DFT-HSE06 gives Rb_Cs in tetragonal CsLiCdTe2 (space group I-4m2) (1 of 9 replaced) a substitution energy of 0.2 eV.
r²SCAN+D3(BJ) gives Zn substituting for Mg (next to 3 Se and 1 Te) in Mg2Cd4Se3Te3 (space group Cm) (1 in 6) (remark: doubtful: it includes the strain energy of another functional's geometry) a substitution energy of 1.5 eV.
DFT-r2SCAN predicts that Al_Ga in trigonal In2GaAs2Sb (space group P-3m1) (1 of 4 replaced) has a substitution energy of -0.4 eV.
PET-OMAD-S (machine-learned potential) gives Al_Ge (site 3 of 3) in triclinic Sn3Ge3Se2Te4 (space group P1) (1 of 6 replaced) (remark: doubtful: it includes the strain energy of another functional's geometry) a substitution energy of -0.2 eV.
mBEEF gives Ga substituting for Si (site 1 of 4) in SnSi4C5 (space group P3m1) (1 in 16) (remark: doubtful: it includes the strain energy of another functional's geometry) a substitution energy of 2.1 eV.
optB88-vdW predicts that S_Se (next to 1 Ir and 2 Sn) in monoclinic IrSnSe4 (space group C2/m) (1 of 24 replaced) (remark: doubtful: it includes the strain energy of another functional's geometry) has a substitution energy of -0.3 eV.
r²SCAN+SOC predicts that Pb_Ca in orthorhombic SrCaInN (space group Cmcm) (1 of 8 replaced) (remark: doubtful: it includes the strain energy of another functional's geometry) has a substitution energy of 1.8 eV.
rVV10 predicts that Ni_Zr in monoclinic ZrS3 (space group P21/m) (1 of 8 replaced) has a substitution energy of 5.6 eV.
SevenNet-0 (machine-learned potential) gives Sn substituting for Ge in Hf3Ti2Ge3 (space group P63/mcm) (1 in 12) a substitution energy of 1.0 eV.
PET-OMat-S (machine-learned potential) predicts that Mg_Ag in tetragonal Ca2Ag (space group I4/mmm) (1 of 9 replaced) has a substitution energy of 0.6 eV.
r²SCAN+D3(BJ)-ATM predicts that Te_Se (next to 3 Cd and 1 Zn) in trigonal Cd2ZnSe3 (space group P31m) (1 of 18 replaced) has a substitution energy of 0.7 eV.
DFT (LDA) predicts that Sr_Y in rhombohedral KYIn2Cl6 (space group R3) (1 of 4 replaced) (remark: doubtful: it includes the strain energy of another functional's geometry) has a substitution energy of 1.4 eV.
MACE-MPA-0 (machine-learned potential) predicts that Sb_Ga in 2H-GaAs (1 of 18 replaced) has a substitution energy of 1.5 eV.
OFR2 gives Ir_Si in hexagonal Y5Si3 (space group P63/mcm) (1 of 12 replaced) (remark: doubtful: it includes the strain energy of another functional's geometry) a substitution energy of 0.4 eV.
PET-OMAD-S (machine-learned potential) gives Sc substituting for Hf (next to 2 S, 1 Se and 3 Te) in Hf3S2SeTe3 (space group Cm) (1 in 9) (remark: doubtful: it includes the strain energy of another functional's geometry) a substitution energy of -0.5 eV.
MACE-MPA-0 (machine-learned potential) predicts that As_S (site 1 of 2) in rhombohedral KIrS2 (space group R3m) (1 of 14 replaced) has a substitution energy of 0.9 eV.
DFT-PBEsol predicts that As_S in monoclinic Mg2Zn2STe3 (space group Pm) (1 of 4 replaced) has a substitution energy of 2.4 eV.
r²SCAN+rVV10 gives Hf_Zr (next to 3 Si and 4 Zn) in monoclinic Zr2ZnSi (space group C2) (1 of 14 replaced) a substitution energy of 0.2 eV.
MS1 gives Ag_Cu (site 2 of 3) in monoclinic SrCa2Cu9 (space group C2/m) (1 of 27 replaced) (remark: doubtful: it includes the strain energy of another functional's geometry) a substitution energy of 0.0 eV.
DFT-r2SCAN gives Ga_B (10-fold site) in orthorhombic Mo5B3 (space group Fmmm) (1 of 12 replaced) a substitution energy of 0.7 eV.
r²SCAN+rVV10 gives Sn substituting for Al in Nb2Cr3Al (space group R-3m) (1 in 4) a substitution energy of 1.1 eV.
r²SCAN+D4 predicts that P_S in monoclinic AgAuS (space group P21/m) (1 of 12 replaced) has a substitution energy of 1.0 eV.
DFT-HSE06 predicts that Si_Al in tetragonal LiZn2AlO4 (space group I-42m) (1 of 5 replaced) (remark: doubtful: it includes the strain energy of another functional's geometry) has a substitution energy of 1.8 eV.
r²SCAN+SOC gives Au_Rh in L12 VRh3 (1 of 24 replaced) a substitution energy of 0.7 eV.